Calculated properties

Q: What does DFT-HSE06 give for a (110) film of LaPt (about 13 Å thick, with Gd for the outermost La)?
A: The magnetization M is 1.21 Bohr magnetons per atom.

Task: estimate the DFT (LDA) result for the (110) surface of ZrPdIn2 in Cmcm (slab thickness = 8.1 Å).
Answer: near-Fermi-level density of states (DOS, window half-width ≈ 0.2 eV) 0.586 states/eV per atom

Task: estimate the optB86b-vdW result for the (110) surface of MnP-type NiGe (slab thickness = 8.7 Å).
Answer: near-Fermi-level density of states (DOS, window half-width ≈ 0.2 eV) 0.456 states/eV per atom

Task: estimate the PBEsol+DMFT result for TiVPt6 in P4/mmm.
Answer: maximum long-time d-shell magnetic moment in the paramagnetic phase 1.584 μ_B and maximum instantaneous local moment of a d shell 2.301 μ_B

Task: estimate the DFT-HSE06 result for the Al_Si defect in Ti2SiGe3 in C222 (1 of 6 replaced).
Answer: near-Fermi-level density of states (DOS, window half-width ≈ 0.4 eV) 0.305 states/eV per atom

Task: estimate the DFT-PBEsol result for Ti8Ru5Ir in P1.
Answer: ΔH_mix relative to Ti4Ir3 (R-3) and Ti4Ru3 (R-3) -21.53 meV per atom

Task: estimate the DFT-HSE06 result for the V_Pt[0] defect (site 2 of 3) in Ca2Pt4Zn3Ga in P-4m2 (30-atom host supercell).
Answer: near-Fermi-level density of states (DOS, window half-width ≈ 0.4 eV) 0.288 states/eV per atom

Task: estimate the PET-OMat-S (machine-learned potential) result for the (110) surface of BaIrP in Cmce (slab thickness = 9.1 Å).
Answer: γ_surf 0.71 J m-2

Q: What does BLYP give for Ba3Pd7Ag2 in C2/m?
A: The near-Fermi-level density of states (DOS, window half-width ≈ 0.4 eV) is 0.288 states/eV per atom.

Q: What does HSE12 give for Cs2Sr4BiSbO10 in C2/m?
A: The median photon energy of the optical transitions is 10.81 eV.

Task: estimate the DFT (LDA) result for a (100)-oriented slab of Pd4Au4Ag (with a thickness of about 8 Å, orientation given in the ordered crystal's own axes).
Answer: calculated electronic band gap 0.00 eV

Q: What does DFT-PBEsol give for KRuO3 in R-3m?
A: The formation energy from the elements is -1.27 eV per atom.

Task: estimate the r2SCAN+D3(BJ)-ATM result for the (010) surface of alpha-Rb2Te in Pnma (8.2 Å film).
Answer: electron affinity χ 1.69 eV
Measurements on Rb2Te (phase not stated) find an electron affinity of 0.5 eV.

Q: What does r2SCAN+SOC give for the V_Sn[0] defect in CaCuSn in P31m (27-atom host supercell)?
A: The near-Fermi-level density of states (DOS, window half-width ≈ 0.4 eV) is 0.491 states/eV per atom.

Task: estimate the r2SCAN+D3(BJ) result for a 2D sheet of Hf3ZrSeTe7 in Cm (2-layer).
Answer: vacuum work function 4.86 eV

Task: estimate the HSE06@PBE result for the (11-20) surface of rhombohedral KO3I in R3m (slab thickness = 12.3 Å).
Answer: IP 6.81 eV

Task: estimate the DFT-PBEsol result for a (110) film of GdHg (about 13 Å thick).
Answer: magnetization M 3.68 Bohr magnetons per atom

Task: estimate the TASK result for GaSF in P3m1.
Answer: calculated min. direct gap 4.952 eV

Q: What does DFT (LDA) give for the In_i[0] defect in In2Ga2PAs3 in Fmm2 (32-atom supercell, referenced to the pure elements) (remark: doubtful: it includes the strain energy of another functional's geometry)?
A: The formation energy is 2.93 eV.

Q: What does DFT-r2SCAN give for the Ni_Al defect in Pt3Al in I4/mcm (25% Ni doping) (remark: doubtful)?
A: The total spin magnetic moment of the cell is 2.004 μ_B.

Task: estimate the HSEsol result for the (010) surface of Fe2Nb2O7 in C2/m (slab thickness = 4.0 Å).
Answer: highest spin moment of any atom 3.579 μ_B

Task: estimate the DFT-PBEsol result for Fe8Au in C2/m.
Answer: unit-cell parameter a 9.008 angstrom, cell length b 8.510 angstrom, unit-cell parameter c 2.962 angstrom, density 9.970 g/cm3, average nearest-neighbor distance ⟨dNN⟩ 2.416 angstrom and mean nearest-neighbour (NN) distance of gold for a coordination number of 14 2.714 angstrom

Task: estimate the DFT-HSE06 result for the (010) surface of Fr2Zn2Te3 in C2/m (slab thickness = 4.5 Å) (remark: doubtful: the cells may differ in a second way, such as a distortion that only some of them made, so their differences needn't come from the stated change).
Answer: electron affinity χ 2.03 eV

Q: What does HISS give for the (11-20) surface of Hf2TiSiC4 in P3m1 (8.5 Å film)?
A: The IP is 4.10 eV.